First-principles data

fully dehydroxylated α-quartz SiO2(0001) (siloxane-terminated), band of the symmetric N-C stretch of CH3 bonded to N (mixed with the rock of CH3 bonded to N; Si-N stretch of N bonded to two C and Si; one mode per cell) at the reacting site after the step SiMe3(NMe2) → SiMe3* + NMe2*, cell covering 1.4 square nanometres by GGA-PBEsol (remark: not checked against measurements; the product may have lower forms) => infrared intensity (per cell, field normal to the surface) 32 km/mol